{"formula": "amorphous In-Ga oxide (In:Ga = 3:1)", "case": "O atom (bonded to 3 In and 1 Ga; 2.67 Å from the defect) at an O vacancy holding one H (charge -1; as H on metal; the missing O was bonded to 3 In and 1 Ga; nearest metals Ga at 1.3 Å, In at 1.7 Å, In at 2.6 Å, In at 2.6 Å and In at 3.7 Å)", "xc": "DFT (r2SCAN)", "remark": "such values missed their lab check; a learned potential made the glass; metals trap two of the electrons, and in HSE06 such forms are almost never as stable as charge +1", "¹⁷O quadrupolar coupling constant C_Q [MHz]": 3.28, "EFG asymmetry parameter η": 0.34}
{"formula": "clean a-InGaZnO4 slab", "case": "In atom (bonded to 3 Cl, and to 2 O of the surface) of intact adsorbed InCl3, adsorbed at an areal density of 0.86/nm²", "xc": "HSE06 ΔSCF on r²SCAN+rVV10 geometries", "remark": "not checked against measurements; one small patch, and a learned potential made the glass", "indium 3d5/2 core-electron binding energy shift (ΔCEBE) from In bonded to 3 Cl in gaseous InCl3 [eV]": -2.05}
{"formula": "SiH4* ⟶ SiH3* + H* at the Si-terminated (011) facet of RhSi (MnP structure type, lattice constants b < a < c)", "xc": "RPBE//rev-vdW-DF2", "remark": "not checked against measurements", "reaction energy E_rxn, non-interacting separate adsorbates [eV]": -0.95}
{"formula": "gaseous AlF3(C2H4)⁻", "case": "doublet, rearranged, anion of: (ethylene)trifluoroaluminium", "xc": "ωB97X-D3(BJ)", "zero-point energy correction [eV]": 1.568}